DFT results

[r2SCAN] monoclinic Al₂Fe₈Si(100) surface in No. 12, 10.0 Å film (remark: doubtful: it includes the strain energy of another functional's geometry): surface energy = 1.96 J/m²
[LDA] monoclinic Pt₈Co₃Fe₅ in No. 6: density of states within about 0.4 eV of the Fermi level = 0.960 states/eV per atom, spin polarisation near the Fermi level = -40.88 %, largest spin moment on one atom = 2.954 μB